r2SCAN+rVV10 gives a gain peak (mostly the wag of CH2 bonded to C and O) in the infrared difference spectrum (after less before, reacting groups only, field normal to the surface, 20 cm-1 line width) of the step O-H* + Hf(OEt)4 → O-Hf(OEt)3* + EtOH on α-cristobalite SiO2(101) with 4.9 single silanols per nm² (1.6 nm² cell) (remark: not checked against measurements; the product may have lower forms) an infrared intensity gained (per cell, as that of one line of the same height) of 5.5 km/mol.